Computed values

HISS gives V2MoFe in Fm-3m a N(E) within ~0.2 eV of E$_F$ of 0.221 states/eV per atom, an arithmetic mean of the Voigt and Reuss shear moduli of 139.7 GPa, a Hill-averaged Young's modulus of 353.6 GPa, a single-crystal elastic constant C11 of 517.0 GPa, a single-crystal elastic constant C12 of 118.2 GPa and a single-crystal elastic constant C44 of 109.7 GPa.